nickel–indium neutral-atom pair in isolation, lowest electronic state found, head-on collision, vs. center-of-mass energy / scalar-relativistic Hartree-Fock (remark: not checked against measurements) / minimum approach distance at an energy of 3000 eV 0.4455 Å
NH3/PtSi(011), Si-terminated, axes b < a < c / detailed balance with unit sticking on RPBE//rev-vdW-DF2 (remark: the same calculation in rev-vdW-DF2 missed its lab check on binding energies) / log10 of the desorption rate constant in s⁻¹ at 200 °C 8.5 / log10 of the desorption rate constant in s⁻¹ at 300 °C 9.7 / log10 of the desorption rate constant in s⁻¹ at 400 °C 10.6
polar orthorhombic HfO2 (space group Pca2_1) with 6.25% of the cations replaced by In and 6.25% by Ta, cell and ions relaxed to zero stress, single Hf28In2Ta2O64 SQS cell, single-domain state, 1 along the long axis, 3 along P measured from the fluorite phase / r²SCAN+rVV10 (remark: not checked against measurements) / d33 -2.1 pm/V / d31 -3.4 pm/V / d32 -1.6 pm/V / d15 -2.7 pm/V / d24 6.6 pm/V / d33,f with in-plane substrate clamping, along c -3.57 pm/V
zinc-blende SiGe (F-43m, No. 216), F at an interstitial site paired with a Ge vacancy defect, an ordered alloy, charge -2, spin 1/2, about Cs symmetry, nucleus: Si with 4 Ge at 2.41 to 2.45 Å, 2.45 Å from the atom with the most spin, mean of 2 alike / DD-PBE0 on HSE06 geometries (remark: the isotropic part lacks core polarization) / isotropic HFCC of ²⁹Si -36.9 MHz / ²⁹Si anisotropic HFCC A_aniso (A∥ = A_iso + 2A_aniso) -5.64 MHz
Si–N bond scission in aqueous Si(OH)3-NHCH3, a molecular model of SiCN, by H2O with the aid of H3PO4, 3 added explicit waters, c(etchant) = 1 mol/L, along the associative path / r²SCAN-D4/SMD//B3LYP-D4 (remark: this method missed its lab check) / free energy of the pre-reaction complex with respect to the isolated reactants at 25 °C -26.5 kJ mol⁻¹ / ΔG‡(TS1) vs. separated reactants (Si–O formation, 25 °C) -7.0 kJ mol⁻¹ / G(first intermediate, adduct) − G(separated reactants) at 25 °C -24.1 kJ mol⁻¹ / Gibbs free energy of the second intermediate (adduct) relative to the separated reactants at 25 °C -28.1 kJ mol⁻¹ / ΔG‡ for Si-N bond cleavage via TS3 measured from the separated reactants at 25 °C -6.4 kJ mol⁻¹ / G(product complex) − G(separated reactants) at 25 °C -95.5 kJ mol⁻¹
an adlayer of EtCp on Si-terminated IrSi(011) (axes b < a < c), 1.57 nm² cell / rev-vdW-DF2 / work function for an areal density of 0.6 adsorbates per nm² 4.61 eV / average net Bader charge on each adsorbate at 0.6 nm^-2 -1.13 e / work function for an areal density of 1.3 adsorbates per nm² 4.42 eV / average net Bader charge on each adsorbate at 1.3 nm^-2 -1.16 e / work function for an areal density of 1.9 adsorbates per nm² 4.27 eV / average net Bader charge on each adsorbate at 1.9 nm^-2 -1.15 e
Co(cyclo[CCHCHCHCH]) adsorbed on Si-terminated CoSi2(111) / r²SCAN+rVV10//rev-vdW-DF2 (remark: the same calculation in rev-vdW-DF2 missed its lab check) / formation energy, ΔE_form, using solid Co, CH4 gas and H2 gas as references 5.61 eV
SiH3 over a complete fcc-hollow H adlayer on Ru(0001), adsorbed as the whole molecule, 0.99 per square nanometre / vdW-DF2 (remark: not checked against measurements; a bond of the surface opens) / ΔE_ads (negative means binding) -1.17 eV